Computed values

Q: What does rev-vdW-DF2 give for Ba2SrS3 [P-3m1]?
A: The volume is 31.4 Å³/atom.

Q: What does AM05 give for SrPdGa3 [I4mm]?
A: The formation energy is -0.59 eV/atom.

Task: estimate the TM result for CoB [Cmcm].
Answer: density of states within about 0.2 eV of the Fermi level 0.354 states/eV per atom and mean Fermi velocity 3.124 10⁵ m/s

Task: estimate the r2SCAN+D3(BJ) result for Sn3S4Se2 [C2/m] (remark: without LO-TO splitting).
Answer: highest zone-center phonon 327 cm-1

Q: What does r2SCAN give for Ta8Au [I4/mmm]?
A: The density of states within about 0.2 eV of the Fermi level is 0.716 states/eV per atom.

Q: What does LDA give for Ca3Mg2Cu2P4 [P-3m1]?
A: The formation energy is -0.96 eV/atom.

Q: What does vdW-DF2 give for Ga3AlSeTe3S2 [Cm] (remark: doubtful: it includes the strain energy of another functional's geometry)?
A: The energy of mixing from Ga3AlSeTe5 and Ga3AlSeS5 in the Cm structure is 54.81 meV/atom.

Q: What does PBEsol give for Mn3Ge [I4/mmm] (+1% (100) biaxial strain) (remark: not the ground state)?
A: The lattice constant c is 6.915 Å, the density is 8.502 g/cm³, the mean distance to the nearest neighbour is 2.502 Å, the shortest distance from Mn to its first shell of neighbours is 2.501 Å, the longest distance from Mn to its first shell of neighbours is 2.590 Å and the strain normal to the (100) plane is -1.270 %.
Measurements on unstrained Mn3Ge (tetragonal, I4/mmm) find a = 3.81, c = 7.26 Å.

Task: estimate the MS2 result for CsRbCaCl4 [I4mm] (-1.2% (001) biaxial strain).
Answer: volume 34.0 Å³/atom

Q: What does PBEsol give for Zn2AsBr [P-4m2] (remark: doubtful)?
A: The mean electronic relative permittivity is 7.787, the mean lattice thermal conductivity at 300 K is 1.741 W/(m K), the lattice thermal conductivity across the c axis at 300 K is 2.085 W/(m K), the lattice thermal conductivity along the c axis at 300 K is 1.053 W/(m K), the mean lattice thermal conductivity at 300 K with a single isotope of each element is 1.757 W/(m K) and the long-wavelength refractive index (mean over directions) is 2.791.

Task: estimate the PBEsol on HSE06 bands + SOC result for TiOsIrAl [F-43m].
Answer: electron mobility at 300 K (mean over directions) 322.0 cm²/(V s)

Task: estimate the r2SCAN result for Nb2Pd [P4/nmm] (keeping the V2Pd lattice).
Answer: resistivity times mean free path, ρλ (along c) 10.60 10⁻¹⁶ Ω m²